First-principles data

Crystal  Case  Functional  Remark  Result
GaAlAs2 in the P-4m2 structure with 1.56% substitution of As by Se (3.4×10²⁰ cm⁻³)  ordered alloy, periodic array of neutral dopants, at the undoped r2SCAN lattice, site symmetry mm2  r2SCAN meta-GGA  not checked against measurements  mean nearest-neighbor distance of Se 2.558 Å; shortest nearest-neighbor distance of Se 2.512 Å; longest nearest-neighbor distance of Se 2.604 Å; displacement of Se from the lattice site 0.00 Å; mean nearest-neighbor distance of the replaced atom in the undoped host 2.457 Å
SiGe:Se (F-43m, [Se] = 1.5×10²¹ cm⁻³, 6.25% of the Si sublattice)  ordered alloy, neutral dopants in a periodic supercell, undoped r2SCAN lattice parameters, -43m site symmetry  r2SCAN meta-GGA  not checked against measurements  mean nearest-neighbor distance of Se 2.603 Å; displacement of Se from the lattice site 0.00 Å; mean nearest-neighbor distance of the replaced atom in the undoped host 2.402 Å; mean linear lattice strain if the cell were freed 0.405 %; linear lattice strain per dopant density 2.77 Å³; computed change in the band gap from the dopants' lattice strain alone 0.019 eV